Calculated properties

a-Al₀.₃₈La₀.₃₄Hf₀.₂₈O₁.₄₂₈N₀.₁₄₁ was studied in r2SCAN (remark: a learned potential made the glass), where its static dielectric constant equals 17.654. amorphous 26.6In₂O₃-41.8ZnO-31.6SnO₂ (mol%) was studied in r2SCAN (remark: a learned potential made the glass), where its static dielectric constant equals 16.199. Within r²SCAN+rVV10, amorphous 53.3HfO₂-24.4TiO₂-11.1La₂O₃-11.1BaO (mol%) (remark: a learned potential made the glass) is found to have a minimum thermal conductivity κ_min at 300 K from the Cahill model of 0.81 W m-1 K-1, a high-temperature k_min from the Cahill model of 0.88 W m-1 K-1, a longitudinal speed of sound of 4.61 km/s and a transverse sound velocity of 2.32 km/s. a-Si₀.₉₄Al₀.₀₆O₀.₃₄₃N₁.₀₈₅ was studied in r²SCAN+rVV10 (remark: a learned potential made the glass), where its mass per unit volume equals 2.958 g/cm3, its elastic modulus equals 224.926 GPa, its average coordination number of the cations equals 4.000, its average nearest-neighbor bond length equals 1.728 Å and its ΔE_form equals -1.463 eV per atom. Within r2SCAN, W₅₀B₂₇Ta₁₅Si₈ amorphous alloy (remark: a learned potential made the glass; not converged) is found to have a Seebeck coefficient at 300 K of 1.3 μV K⁻¹. amorphous 88.7Y₂O₃-11.3SiO₂ (mol%) was studied in r²SCAN+rVV10 (remark: a learned potential made the glass), where its mass per unit volume equals 5.002 g/cm3, its elastic modulus equals 112.070 GPa, its average coordination number of the cations equals 5.992, its average nearest-neighbor bond length equals 2.260 Å and its ΔE_form equals -3.768 eV per atom. a-Si₀.₈₉Zr₀.₁₁ON₀.₆₆₇ was studied in r²SCAN+rVV10 (remark: a learned potential made the glass), where its phonon heat capacity C_v(500 K) in the harmonic approximation equals 0.867 J/g·K and its phonon heat capacity C_v(600 K) in the harmonic approximation equals 0.925 J/g·K. Within r²SCAN+rVV10, a-As₁₅Se₅₁Te₃₄ (remark: a learned potential made the glass) is found to have a static dielectric constant of 19.6.